Calculated properties

Sr6Cu2AuBi3 (Immm)
functional: PET-MAD-S 1.6 (machine-learned potential)
VRH shear modulus G: 13.30 GPa
E_Hill: 34.82 GPa
polycrystalline Poisson's ratio ν (Hill average): 0.309
polycrystalline longitudinal sound velocity: 2.732 km/s
transverse sound velocity vt of the polycrystalline aggregate: 1.435 km/s
Debye temperature ΘD from the average sound velocity: 151.1 K

MgCu2Ga (Fm-3m)
functional: PET-OMAD-S (machine-learned potential)
VRH shear modulus G: 25.21 GPa
E_Hill: 69.35 GPa
elastic modulus C11: 101.3 GPa
elastic modulus C12: 88.60 GPa
elastic modulus C44: 57.12 GPa
polycrystalline Poisson's ratio ν (Hill average): 0.376

Cu3Sn2Pb (R32)
functional: PET-OMat-S (machine-learned potential)
VRH shear modulus G: 27.54 GPa
E_Hill: 72.50 GPa
elastic modulus C11: 99.95 GPa
elastic modulus C12: 51.99 GPa
elastic modulus C13: 48.84 GPa
elastic modulus C33: 92.64 GPa

WMo2Si6 (C222)
functional: PET-OMAD-S (machine-learned potential)
VRH shear modulus G: 134.3 GPa
E_Hill: 331.0 GPa
polycrystalline Poisson's ratio ν (Hill average): 0.233
polycrystalline longitudinal sound velocity: 7.129 km/s
transverse sound velocity vt of the polycrystalline aggregate: 4.209 km/s
Debye temperature ΘD from the average sound velocity: 586.8 K

Ba4Zr3PbO12 (Im-3m)
functional: SevenNet-l3i5 (machine-learned potential)
VRH shear modulus G: 80.23 GPa
E_Hill: 202.8 GPa
elastic modulus C11: 263.9 GPa
elastic modulus C12: 83.09 GPa
elastic modulus C44: 74.07 GPa
polycrystalline Poisson's ratio ν (Hill average): 0.264

RbSrBi (P4/nmm)
functional: DFT-PBEsol
VRH shear modulus G: 7.00 GPa
E_Hill: 18.14 GPa
elastic modulus C11: 28.17 GPa
elastic modulus C12: 3.49 GPa
elastic modulus C13: 11.34 GPa

Zn4Se3Te (Cm)
functional: MACE-MPA-0 (machine-learned potential)
VRH shear modulus G: 22.57 GPa
E_Hill: 59.13 GPa
polycrystalline Poisson's ratio ν (Hill average): 0.310
polycrystalline longitudinal sound velocity: 3.989 km/s
transverse sound velocity vt of the polycrystalline aggregate: 2.093 km/s
Debye temperature ΘD from the average sound velocity: 237.6 K

Rb2HgSe (Fm-3m)
functional: PET-MAD-S 1.6 (machine-learned potential)
VRH shear modulus G: 8.15 GPa
E_Hill: 20.78 GPa
elastic modulus C11: 21.77 GPa
elastic modulus C12: 12.16 GPa
elastic modulus C44: 11.61 GPa
polycrystalline Poisson's ratio ν (Hill average): 0.275

TaAuCo (P63/mmc)
functional: MACE-MPA-0 (machine-learned potential)
VRH shear modulus G: 63.52 GPa
E_Hill: 174.4 GPa
elastic modulus C11: 314.2 GPa
elastic modulus C12: 207.2 GPa
elastic modulus C13: 163.6 GPa
elastic modulus C33: 364.8 GPa

Sc4Ir2Pt (R-3m)
functional: MACE-MPA-0 (machine-learned potential)
VRH shear modulus G: 46.15 GPa
E_Hill: 123.2 GPa
elastic modulus C11: 186.3 GPa
elastic modulus C12: 98.12 GPa
elastic modulus C13: 97.74 GPa
elastic modulus C33: 162.0 GPa

Tl3TaTe4 (I-43m)
functional: DFT (LDA)
VRH shear modulus G: 6.83 GPa
E_Hill: 18.93 GPa
elastic modulus C11: 47.16 GPa
elastic modulus C12: 17.68 GPa
elastic modulus C44: 3.85 GPa

CaMg2Sb2 (P-3m1), at 2 GPa
functional: DFT-PBEsol
VRH shear modulus G: 29.97 GPa
E_Hill: 75.12 GPa
elastic modulus C11: 93.81 GPa
elastic modulus C12: 36.56 GPa
elastic modulus C13: 30.25 GPa